Formula & Space group & Method & Computed smallest direct gap [eV] \\
\hline
BaO₈Sb₂Si & C2/m, No. 12 & LDA & 2.084 \\
GaHf₂O₆Rb & P4/mmm, No. 123 & HSE06@PBE & 3.485 \\